La2Ag3Ga (Pmm2), (001) surface, ending in Ag over Ag and La and, on the other side, ending in La over Ag by r2SCAN → average surface energy 1.08 J/m2, average of the principal surface stresses (mean of both faces, tension positive) 0.2 N/m
AgSc(SO4)2 (C2/m), (110) surface, ending in O over S and O, from the bulk band edges by r2SCAN → ionization potential 8.78 eV
HgCdSeS (R3m) by r2SCAN+rVV10 with HSE06 band edges → Fermi-level limit for hole doping measured upward from the top of the valence band -0.28 eV, n-type pinning energy below the conduction band minimum -0.61 eV
Pr9Ga4 intermetallic (I4/m), (110) surface, terminated by a half-occupied layer of Ga over Pr by r2SCAN → vacuum work function 3.13 eV
silver gallium aluminum sulfide (Ag2GaAlS4) (I-4), Cr_{Ga} by r2SCAN with HSE06 band edges → (0/+) thermodynamic transition level above the valence band edge 0.90 eV, (0/+) thermodynamic transition level below the conduction band edge 1.81 eV, (−/0) thermodynamic transition level above the valence band edge 1.92 eV, (−/0) thermodynamic transition level below the conduction band edge 0.79 eV
Cu2ZnSiSe4 (Pmn21), Se vacancy, site 2a at 0 0.35 0.87, in the growth that favours it most by r2SCAN with HSE06 band edges (remark: further charges may be stable) → energy of formation for net charge 0 with the electron chemical potential at the VBM 2.04 eV
rubidium thorium molybdenum oxide (Rb4ThMo4O16) (C2/c), N_{O}, site 8f at 0.06 0.44 0.37 by r2SCAN with HSE06 band edges (remark: further charges may be stable) → no. of unpaired e⁻ (charge +3) 0.00, no. of unpaired e⁻ (charge +2) 1, no. of unpaired e⁻ (charge +1) 0.00, no. of unpaired e⁻ (charge -1) 0.00
zirconium titanium carbide (ZrTi2C2) (R-3m), (0001) surface, terminated by Ti over C by r2SCAN → mean of the two principal surface stresses (tension positive) -1.0 N/m
samarium cobalt oxide (SmCoO3) (Pnma), (010) surface, terminated by a half-occupied layer of Co over O by r2SCAN+U → vertical relaxation of surface cobalt (negative towards the centre of the slab) -0.14 Å
lanthanum selenide (LaSe2) (P21/c), (100) surface, terminated by Se over La, from the bulk band edges by r2SCAN+rVV10 → electron affinity 4.83 eV
Lu3Ga5O12 (Ia-3d) by r2SCAN → E_hull 0.0 meV per atom, E_coh 5.85 eV/atom, volumetric mass density 7.85 g cm⁻³
LiAlSi2O6 (C2/c), O vacancy, site 8f at 0.13 0.27 0.7 by DD-RSH-CAM (remark: further charges may be stable) → (0/2+) thermodynamic transition level above the valence band edge 5.67 eV, (0/2+) thermodynamic transition level below the conduction band edge 4.30 eV